At the PET-OMAD-S (machine-learned potential) level, Zr$_{2}$Ti$_{2}$C$_{3}$ in #12 (+1.5% shear strain between [001] and [010]) shows an energy difference ΔE with respect to the unstrained lattice of 1.317 meV atom⁻¹ and a shear stress τ of 2.092 GPa.